Cl3 Li13 N10 P4 (space group Fm-3m, no. 225) was studied in DFT-HSE06, where its calculated Eg equals 5.06 eV.
Within DFT-HSE06, perovskite CuSeO3 (space group Pnma, no. 62) is found to have a calculated Eg of 3.11 eV. Measurements on CuSeO3 (phase not stated) find a band gap of 3.9 eV.
BaPtSn2Ge (space group I4mm) was studied in DFT-HSE06, where its calculated Eg equals 0.00 eV.
Hf2CoCuSn2 (space group P3m1) was studied in DFT-HSE06, where its calculated Eg equals 0.00 eV.
Br2 Cl4 Re1 Tl2 (space group I4/mmm, no. 139) was studied in DFT-HSE06, where its calculated Eg equals 2.68 eV.
Within DFT-HSE06, As2 Cs2 S6 U1 (space group C2/m, no. 12) is found to have a calculated Eg of 1.82 eV.
Within DFT-HSE06, Bi1 La4 N1 S2 (space group Cmcm, no. 63) is found to have a calculated Eg of 0.00 eV.
Na5Nd4Ge4O16F (space group I-4) was studied in DFT-HSE06 (remark: 4f levels left out), where its calculated Eg equals 5.62 eV.